{"formula": "BaMgSbF", "sg": "P4/nmm", "xc": "r²SCAN+rVV10", "volume [Å³/atom]": 26}
{"formula": "Mo3BeC4", "sg": "R-3m", "xc": "r²SCAN", "volume [Å³/atom]": 10}